Simulation summary

Ta₃WMo₂ (Amm2, No. 38), uniaxial strain ε = -2.25% along [010] by r2SCAN → longest W bond length in the first coordination shell 2.830 angstrom, strain averaged over the two transverse directions 0.810 %